DFT results

| Compound | Space group | Theory | Remark | Result |
|---|---|---|---|---|
| Zr4SbAs2P | P-6m2 | r²SCAN | metallic, and in good metals electrons carry most of the heat | bulk over shear modulus 1.78; longitudinal sound speed 5.70 km/s; transverse sound speed 3.23 km/s; mean sound speed 3.60 km/s; Debye temperature 388 K; minimum lattice thermal conductivity 0.89 W/(m K) |
| Zr2PtGe2 | C2/m | r²SCAN | - | bulk modulus 155 GPa |
| Y2MgCu3 | P-3m1, #164 | r²SCAN | - | wavelength (dip in reflectance) 430 nm; reflectance (dip in reflectance) 31 % |
| SrBi3Fe3TiO12 | R3 | r²SCAN | - | Neel temperature 361 K; mean field temperature 668 K; Curie Weiss temperature -655 K; magnon bandwidth 103 meV; fastest magnon speed 9.0 km/s; slowest magnon speed 4.8 km/s |